First-principles data

Compound, Space group, Method, Result
Cu2ZnSnSe4, I-42m, r²SCAN, position of the reflectivity dip 470 nm; dip reflectivity R_dip 24 %
Li2Sb, P-62c, r²SCAN, number of electrons in occupied 5s states per Sb atom 1.7; band center ε_5s − EF of occupied Sb states -8.97 eV; number of electrons in occupied 5p states per Sb atom 4.3; band center ε_5p − EF of occupied Sb states -2.17 eV
MnSrTlBr5, No. 15, r²SCAN+U+rVV10, splitting between the top valence band and the next same-spin band 0.11 eV
AlGa6Mg, No. 123, r²SCAN, number of electrons in occupied 4s states per Ga atom 1.1; band center ε_4s − EF of occupied Ga states -6.33 eV; number of electrons in occupied 4p states per Ga atom 2.2; band center ε_4p − EF of occupied Ga states -3.98 eV; number of electrons in occupied 3p states per Al atom 2.0; band center ε_3p − EF of occupied Al states -4.28 eV
SrS4O13, No. 15, r²SCAN shifted to the HSE06 gap, direct absorption edge (α = 1 μm⁻¹) 7.81 eV; calculated energy difference ΔE (absorption onset minus band gap) 0.75 eV; direct absorption edge (α = 10 μm⁻¹) 8.38 eV; optical absorption coefficient for vertical transitions at a wavelength of 589 nm 0.00 per μm; maximum theoretical PV efficiency for a 0.5-micrometer-thick absorber (direct absorption only) 0.0 %
Be2Tl3NaCl8, No. 164, r²SCAN+rVV10, formation enthalpy -1.58 eV/atom
Sn4Ag3CuLa2, No. 115, r²SCAN, mean Bader basin volume V_Bader of La 24.9 Å³; mean Bader basin volume V_Bader of Cu 17.5 Å³; mean Bader basin volume V_Bader of Ag 22.7 Å³; mean Bader basin volume V_Bader of Sn 26.1 Å³
Ni2FeLa, No. 166, r²SCAN, atomic volume 17.8 Å³ per atom
AgFe2I2Br6, P-1, r²SCAN+U+rVV10 shifted to the HSE06 gap, zero-frequency electronic refractive index 2.79; clamped-ion dielectric permittivity ε(∞) 7.76; index of refraction at 589 nm 2.19; zero-frequency electronic birefringence Δn(0) 1.638; birefringence (λ = 589 nm) 0.583; direct absorption edge (α = 1 μm⁻¹) 1.10 eV
NbTiBiO6, No. 1, r²SCAN, 24 component of the elastic stiffness tensor in Voigt notation 10.8 GPa; 25 component of the elastic stiffness tensor in Voigt notation 15.0 GPa; 26 component of the elastic stiffness tensor in Voigt notation 4.0 GPa; 34 component of the elastic stiffness tensor in Voigt notation 25.1 GPa; 35 component of the elastic stiffness tensor in Voigt notation -24.1 GPa; 36 component of the elastic stiffness tensor in Voigt notation -9.8 GPa
Ag5VS4F2, Amm2, r²SCAN shifted to the HSE06 gap, zero-frequency electronic refractive index 2.96; clamped-ion dielectric permittivity ε(∞) 8.77; index of refraction at 589 nm 2.81; zero-frequency electronic birefringence Δn(0) 0.329; birefringence (λ = 589 nm) 0.290; direct absorption edge (α = 1 μm⁻¹) 1.36 eV
Al2CdTe2Se2, No. 1, r²SCAN+rVV10, closest Al–Se contact distance 2.41 Å; closest Al–Te contact distance 2.62 Å; closest Cd–Se contact distance 2.67 Å
Sb2AsSe2, No. 12, r²SCAN+rVV10, conduction-band effective mass 0.19 m_e
Al2Au3Ba, No. 63, r²SCAN, N(EF) with SOC 0.43 per eV per atom
BiFe2I8, Cm, r²SCAN+U+rVV10, convex hull distance ΔE_hull 84 meV/atom; mass per unit volume 4.97 g/cm^3; formation energy with SOC -0.303 eV/atom
Mn4Co2MgO12, No. 5, HSE, maximum absolute site-projected moment within Mn spheres 2.63 Bohr magnetons
Sr2MnBr6, P21/c, r²SCAN+U+rVV10, splitting between the top valence band and the next same-spin band 0.10 eV
C9H9NO3S, P-1, r²SCAN+rVV10, closest C–H contact distance 1.08 Å; closest C–O contact distance 1.22 Å; smallest carbon–carbon separation d_min 1.38 Å; closest C–N contact distance 1.40 Å; closest O–S contact distance 1.44 Å
SnAu5Ag, No. 15, r²SCAN, number of electrons in occupied 5p states per Sn atom 2.9; band center ε_5p − EF of occupied Sn states -4.24 eV
GaV6Si, No. 38, r²SCAN, formation enthalpy -0.34 eV/atom
Bi2RaF8, No. 12, r²SCAN, electric field gradient (EFG) Vzz at radium nuclei 8.56 ×10²¹ V/m²; Ra quadrupolar asymmetry parameter ηQ 0.27; electric field gradient (EFG) Vzz at bismuth nuclei 5.89 ×10²¹ V/m²; Bi quadrupolar asymmetry parameter ηQ 0.04; Bi quadrupolar coupling magnitude 60.1 MHz; highest NQR transition frequency for Bi 10.0 MHz
Ti4TaBi, P-1, r²SCAN, number of electrons in occupied 6p states per Bi atom 3.8; band center ε_6p − EF of occupied Bi states -3.83 eV
Mn5CsS8, No. 1, r²SCAN, closest Mn–S contact distance 2.29 Å; closest Cs–S contact distance 3.44 Å
GaAg8Mg2, No. 12, r²SCAN, resistivity–mean free path product along the worst axis 13.0 ×10⁻¹⁶ Ω m²